Compound	System	Method	Remark	σ_ion (total, electron impact, 100 eV) [Å²]	σ_ion (total, electron impact, 200 eV) [Å²]	σ_ion (total, electron impact, 500 eV) [Å²]	σ_ion (total, electron impact, 1000 eV) [Å²]
gaseous SiF3(SH)	name: trifluoro(sulfanyl)silane	binary-encounter-Bethe (BEB) theory on Hartree-Fock orbitals with an ωB97M-V threshold	not checked against measurements	8.03	6.94	4.38	2.74